First-principles data

Al4 As4 Cd1 Se1 (space group R3m, no. 160) by MACE-MPA-0 (machine-learned potential) → lowest optical phonon at the zone centre (negative if imaginary) 36.53 cm⁻¹
BaPt2In (space group R-3m) by SevenNet-0 (machine-learned potential) → lowest optical phonon at the zone centre (negative if imaginary) 52.42 cm⁻¹
Mo3 S3 Se1 Te2 (space group Cm, no. 8) by PET-MAD-S 1.6+D3(BJ) (machine-learned potential) → lowest optical phonon at the zone centre (negative if imaginary) 102.4 cm⁻¹
Ir1 La2 Mg4 Rh1 (space group Amm2, no. 38) by PBEsol → lowest optical phonon at the zone centre (negative if imaginary) 58.37 cm⁻¹
Cu1 Ru2 Sc3 (space group P4/mmm, no. 123) by PET-OMat-S (machine-learned potential) → lowest optical phonon at the zone centre (negative if imaginary) 87.57 cm⁻¹
Ni8 Pt1 (space group I4/mmm, no. 139) by MEAM (force field) → lowest optical phonon at the zone centre (negative if imaginary) 137.0 cm⁻¹
C1 N2 Nb2 Zr1 (space group P-3m1, no. 164) by PET-OMat-S (machine-learned potential) → lowest optical phonon at the zone centre (negative if imaginary) 102.7 cm⁻¹
Ru1 V2 (space group Cmcm, no. 63) by MACE-MPA-0 (machine-learned potential) → lowest optical phonon at the zone centre (negative if imaginary) 124.0 cm⁻¹
Ba2 Sn1 Zn1 (space group P21/m, no. 11) by PET-OMat-S (machine-learned potential) → lowest optical phonon at the zone centre (negative if imaginary) 35.36 cm⁻¹
La6PAs5 (space group C2/m) by SevenNet-l3i5 (machine-learned potential) → lowest optical phonon at the zone centre (negative if imaginary) 76.68 cm⁻¹
Cu2 Ir1 Mg3 (space group P-3m1, no. 164) by SevenNet-l3i5 (machine-learned potential) → lowest optical phonon at the zone centre (negative if imaginary) 50.36 cm⁻¹
Mn7 Nb6 (space group R-3m, no. 166) by PBEsol → lowest optical phonon at the zone centre (negative if imaginary) 83.23 cm⁻¹